Computed values

Q: What does r2SCAN+rVV10 in VASP give for XeF2 adsorbed at the bare (110) facet of GaAs (coverage 0.74 per nm², reacted: split into Xe (unbound), F (on Ga) and F (on As), 2 Xe-F bonds opened) (remark: this method missed its lab check)?
A: The reactive adsorption energy from the gas (negative if exothermic) is -5.05 eV.